DFT results

Within r2SCAN, the (201) surface of NpV2O6 (C2/m) is found to have a γ$_{surf}$ of 1.0 J/m^2.
a (111)-oriented PbY$_8$Ta$_3$O$_{21}$ surface (C2) was studied in r2SCAN (remark: perhaps lowered by a distortion), where its γ$_{surf}$ equals 1.2 J/m^2.
a (01$\bar{1}$8)-oriented W$_2$TeSe$_3$ surface (R3m) was studied in r²SCAN+rVV10 (remark: may be polar), where its γ$_{surf}$ equals 0.6 J/m^2.
The (103) surface of Pt3Pb3Bi4 (P4/m) was studied in r2SCAN, where its γ$_{surf}$ equals 0.5 J/m^2.
Within LDA, the (011) surface of SrCa2Cu2ZnSi3 (Cmcm) is found to have a γ$_{surf}$ of 1.1 J/m^2.
Within r2SCAN, a (010)-oriented Ag$_2$HgGeS$_4$ surface (Pc) is found to have a γ$_{surf}$ of 0.2 J/m^2.
Within r²SCAN+rVV10, the (100) surface of Na7Mg8CdOF23 (Pm) is found to have a γ$_{surf}$ of 0.9 J/m^2.
Within r2SCAN, a (100)-oriented BiBO$_3$ surface (P2$_1$/c) is found to have a γ$_{surf}$ of 0.2 J/m^2.
Within r2SCAN, the (111) surface of Gd4PdGa12 (Im-3m) is found to have a γ$_{surf}$ of 1.2 J/m^2.
a (100)-oriented Bi$_{12}$RhTa$_2$ReO$_{28}$ surface (P1) was studied in r2SCAN (remark: may be polar), where its γ$_{surf}$ equals 0.7 J/m^2.
a (110)-oriented TlLa$_3$O$_6$ surface (Ia$\bar{3}$) was studied in r2SCAN, where its γ$_{surf}$ equals 0.7 J/m^2.
Within r2SCAN, a (310)-oriented Na$_2$ZnF$_4$ surface (Fd$\bar{3}$m) is found to have a γ$_{surf}$ of 0.5 J/m^2.
Within r2SCAN, a (0001)-oriented Hf$_9$GeTe$_{17}$ surface (P3m1) is found to have a γ$_{surf}$ of 0.1 J/m^2.
Within r2SCAN, a (110)-oriented ZrWCo$_4$ surface (F$\bar{4}$3m) is found to have a γ$_{surf}$ of 2.7 J/m^2.
a (01$\bar{1}$2)-oriented HgZnO$_2$ surface (R$\bar{3}$m) was studied in r2SCAN, where its γ$_{surf}$ equals 0.4 J/m^2.
Within r2SCAN, a (0001)-oriented Li$_2$PtAl$_2$ surface (R$\bar{3}$m) is found to have a γ$_{surf}$ of 0.8 J/m^2.
Within r2SCAN, a (10$\bar{1}$)-oriented Zr$_7$Sn$_{15}$TaTcO$_{48}$ surface (P1) is found to have a γ$_{surf}$ of 1.2 J/m^2.
Within r2SCAN, a (10$\bar{1}$1)-oriented Mn$_2$Co$_2$Ni$_2$SnGe surface (R$\bar{3}$m) is found to have a γ$_{surf}$ of 1.7 J/m^2.
The (01-18) surface of Dy2Mg2NiCuBi4 (R3m) (no spin) was studied in r²SCAN+rVV10, where its γ$_{surf}$ equals 0.9 J/m^2.
a (511)-oriented TaNb$_2$Re$_3$ surface (Cmmm) was studied in r2SCAN, where its γ$_{surf}$ equals 3.5 J/m^2.
The (0001) surface of MgHfSe3 (R-3) was studied in r²SCAN+rVV10, where its γ$_{surf}$ equals 0.2 J/m^2.
Within r2SCAN, a (110)-oriented Li$_4$Ca$_2$Cu$_6$As$_4$S$_{13}$ surface (I$\bar{4}$2m) is found to have a γ$_{surf}$ of 0.4 J/m^2.
a (132)-oriented Sr$_3$AlN$_3$ surface (C2/m) was studied in r²SCAN+rVV10, where its γ$_{surf}$ equals 1.1 J/m^2.
a (10$\bar{1}$7)-oriented Al$_3$C surface (R$\bar{3}$m) was studied in r2SCAN, where its γ$_{surf}$ equals 1.4 J/m^2.